Crystal & Symmetry & System & Functional & Remark & Result \\
\hline
Ge1 Si6 Sn1 & #8 & (010)-plane biaxial strain: +0.8% & PET-MAD-S 1.6 (machine-learned potential) & - & strain energy 1.348 meV/atom; avg. in-plane stress (+ = tension) 1.250 GPa \\
Ba2 Fe1 O6 V1 & #25 & under uniaxial strain of -2.4% in the [100] direction, other dimensions fixed & MACE-MPA-0 (machine-learned potential) & - & strain energy 5.807 meV/atom; uniaxial stress (+ tensile, − compressive) -5.926 GPa \\
LaYPt4Ga4 & P4mm & +1% biaxial strain in the (001) plane & PBE & doubtful: it includes the strain energy of another functional's geometry & strain energy -3.186 meV/atom \\
Cr1 H2 Sc1 & #47 & -1% axial strain in the [001] direction & MACE-MPA-0 (machine-learned potential) & - & strain energy 0.305 meV/atom; uniaxial stress (+ tensile, − compressive) -0.929 GPa \\
GeSi3O8 & C2/m & +3% biaxial strain in the (100) plane, other dimensions held & PET-MAD-S 1.6 (machine-learned potential) & - & strain energy 31.37 meV/atom; avg. in-plane stress (+ = tension) 19.29 GPa \\
Hf1 Mo1 N2 & #164 & (10-10)-plane biaxial strain: +0.8% & r2SCAN & - & strain energy 2.886 meV/atom; avg. in-plane stress (+ = tension) 5.205 GPa \\
Ge1 Si2 & #12 & (001)-plane biaxial strain: +1.5% & PW91 & - & strain energy 4.812 meV/atom; avg. in-plane stress (+ = tension) 2.346 GPa \\
Cd1 S1 Se1 Zn1 & #156 & (0001)-plane biaxial strain: +1% & PET-OMat-S (machine-learned potential) & - & strain energy 1.461 meV/atom; avg. in-plane stress (+ = tension) 0.933 GPa \\
Cu1 Ga1 Se1 Te1 & #24 & (001)-plane biaxial strain: +1% & revPBE & - & strain energy 0.992 meV/atom; avg. in-plane stress (+ = tension) 0.643 GPa \\
As1 In2 Sb1 & #21 & -1% axial strain in the [100] direction & PET-OMat-S (machine-learned potential) & - & strain energy 1.206 meV/atom; uniaxial stress (+ tensile, − compressive) -1.490 GPa \\
Ba1 O6 Pb1 Zr2 & #38 & (001)-plane biaxial strain: -1.2% & PBEsol & - & strain energy 3.858 meV/atom; avg. in-plane stress (+ = tension) -3.419 GPa \\
Cd1 Mg1 S1 Se1 & #156 & (10-10)-plane biaxial strain: -2.4% & PBE & - & strain energy 6.795 meV/atom; avg. in-plane stress (+ = tension) -1.720 GPa \\
Mo1 Se4 W1 & #59 & -4.5% axial strain in the [001] direction & GFN1-xTB (tight binding) & - & strain energy 20.18 meV/atom; uniaxial stress (+ tensile, − compressive) -7.811 GPa \\
Ge1 Si5 & #119 & (001)-plane biaxial strain: -2.25%, cell clamped out of plane & GFN1-xTB (tight binding) & - & strain energy 14.30 meV/atom; avg. in-plane stress (+ = tension) -4.834 GPa \\
Pb5 S2 Se3 & #166 & under uniaxial strain of +1.5% in the [11-20] direction, other dimensions fixed & PBE & - & strain energy 1.603 meV/atom; uniaxial stress (+ tensile, − compressive) 1.213 GPa \\
Al1 Ga2 P3 & #21 & (010)-plane biaxial strain: -1.5% & GFN1-xTB (tight binding) & - & strain energy 3.368 meV/atom; avg. in-plane stress (+ = tension) -1.669 GPa \\
Co5 Fe1 Pt6 & #65 & (001)-plane biaxial strain: +3% & MACE-MPA-0 (machine-learned potential) & - & strain energy 31.27 meV/atom; avg. in-plane stress (+ = tension) 11.81 GPa \\
Cu2O & Pn-3m & +1.2% biaxial strain in the (111) plane & PBE & - & strain energy 0.510 meV/atom; avg. in-plane stress (+ = tension) 0.570 GPa \\
Hf1 N4 Sc3 & #221 & +1.5% axial strain in the [001] direction & MACE-MPA-0 (machine-learned potential) & - & strain energy 3.010 meV/atom; uniaxial stress (+ tensile, − compressive) 5.500 GPa \\
Gd2 N3 Ti1 & #71 & (100)-plane biaxial strain: -1% & SevenNet-0 (machine-learned potential) & - & strain energy 2.712 meV/atom; avg. in-plane stress (+ = tension) -3.300 GPa \\
Ag2 Ni3 Sn2 & #12 & (001)-plane biaxial strain: -3.6%, cell clamped out of plane & MACE-MPA-0 (machine-learned potential) & - & strain energy 25.42 meV/atom; avg. in-plane stress (+ = tension) -7.101 GPa \\
WPO5 & Pnma & +2% uniaxial strain along [010], other dimensions held & PET-OMAD-S (machine-learned potential) & - & strain energy 4.086 meV/atom; uniaxial stress (+ tensile, − compressive) 4.554 GPa \\
Mo1 Se1 Te1 & #156 & (0001)-plane biaxial strain: -0.75% & rev-vdW-DF2 & - & strain energy 1.596 meV/atom; avg. in-plane stress (+ = tension) -1.397 GPa \\
Cl1 K1 O3 & #62 & +6.75% [001]/[100] shear strain & LDA & - & strain energy 1.846 meV/atom; shearing stress 0.568 GPa \\
rock-salt lead telluride & #225 & under uniaxial strain of +1.5% in the [111] direction, other dimensions fixed & CHGNet 0.3.0 (machine-learned potential) & - & strain energy 1.026 meV/atom; uniaxial stress (+ tensile, − compressive) 0.610 GPa \\
Ruddlesden–Popper Sr3Co2O5Cl2 & - & (001)-plane biaxial strain: +1% & MACE-MPA-0 (machine-learned potential) & - & strain energy 1.252 meV/atom; avg. in-plane stress (+ = tension) 1.254 GPa \\
Bi1 Nb1 Se4 & - & 2D sheet, uniaxially strained in-plane by +1.5%, normal to a shortest lattice vector & PBE & - & strain energy 1.810 meV/atom; uniaxial membrane stress (negative in compression) 0.869 N/m \\
barium pernitride & #15 & under uniaxial strain of -3.6% in the [100] direction, other dimensions fixed & PET-OMat-S (machine-learned potential) & - & strain energy 5.512 meV/atom; uniaxial stress (+ tensile, − compressive) -2.644 GPa \\
Y2TaNbO8 & C2 & +3% uniaxial strain along [010] & PBE & - & strain energy 5.373 meV/atom; uniaxial stress (+ tensile, − compressive) 4.694 GPa \\
Hf1 S4 Ti1 & #164 & +1.2% axial strain in the [0001] direction & PBE+D3(BJ) & - & strain energy 0.262 meV/atom; uniaxial stress (+ tensile, − compressive) 0.545 GPa \\
ScGa2AlO6 & R3 & +1.2% uniaxial strain along [0001] & PET-OMAD-S (machine-learned potential) & - & strain energy 1.147 meV/atom; uniaxial stress (+ tensile, − compressive) 3.260 GPa \\
potassium trisulfide & #36 & (001)-plane biaxial strain: -3% & PET-OMAD-S (machine-learned potential) & - & strain energy 6.612 meV/atom; avg. in-plane stress (+ = tension) -1.334 GPa \\